Simulation summary

Within DFT (LDA), the (100) surface of Sc5GeTe5 (C2/m) (6.0 Å film) is found to have a density of states within about 0.2 eV of the Fermi level of 0.691 states/eV per atom.
The (110) surface of MnFe2PtNi2 (P4mm) (5.6 Å film) was studied in hybrid DFT (HSE06) (remark: not the ground state; doubtful: the cells may be in different spin or electronic states, so their differences needn't come from the stated change), where its density of states within about 0.2 eV of the Fermi level equals 0.199 states/eV per atom, its spin polarisation near the Fermi level equals 14.49 % and its largest spin moment on one atom equals 4.371 μB.
A (010) film of Ca₂Pt₂Cd (about 9 Å thick, with Ni for the outermost Pt) was studied in DFT (r2SCAN), where its density of states within about 0.2 eV of the Fermi level equals 0.422 states/eV per atom.
Within DFT (r2SCAN), a (001) film of rubidium (Rb) (about 11 Å thick, with In for the outermost Rb) (remark: doubtful) is found to have a density of states within about 0.2 eV of the Fermi level of 0.976 states/eV per atom.
The (100) surface of BaMgPtGe2 (I-4m2) (8.8 Å film) was studied in DFT (r2SCAN), where its density of states within about 0.2 eV of the Fermi level equals 0.471 states/eV per atom.
the (001) tetragonal MgIn₄Ga₄ surface (I4/mmm) (4.7 Å film) was studied in DFT (PBEsol) (remark: doubtful), where its density of states within about 0.2 eV of the Fermi level equals 0.319 states/eV per atom.
the (110) tetragonal Sc₄ZrRh₅ surface (P4/mmm) (4.5 Å film) was studied in hybrid DFT (HSE06) (remark: doubtful), where its density of states within about 0.2 eV of the Fermi level equals 0.458 states/eV per atom.
Within MVS, orthorhombic Sr₂FeO₃ (Immm) is found to have a density of states within about 0.2 eV of the Fermi level of 0.129 states/eV per atom, a spin polarisation near the Fermi level of -66.83 % and a largest spin moment on one atom of 3.701 μB. In experiments on Sr2FeO3 (phase not stated), the ordered moment is 3.1 μB (for Fe).
the (110) tetragonal Ti₃Mo₂Pt surface (P4/mmm) (8.9 Å film) was studied in hybrid DFT (HSE06), where its density of states within about 0.2 eV of the Fermi level equals 0.779 states/eV per atom.
the (110) cubic IrGe₂ surface (Fm3̄m) (8.4 Å film) was studied in DFT (PBEsol), where its density of states within about 0.2 eV of the Fermi level equals 0.514 states/eV per atom.
Within DFT (r2SCAN), the (10-10) surface of Y2RuFe3 (P63/mmc) (13.1 Å film) is found to have a density of states within about 0.2 eV of the Fermi level of 0.741 states/eV per atom, a spin polarisation near the Fermi level of -37.10 % and a largest spin moment on one atom of 2.978 μB.
Within DFT (PBEsol), the (100) surface of CoPd3 (I4/mmm) (3.8 Å film) is found to have a density of states within about 0.2 eV of the Fermi level of 1.432 states/eV per atom, a spin polarisation near the Fermi level of -73.46 % and a largest spin moment on one atom of 2.226 μB.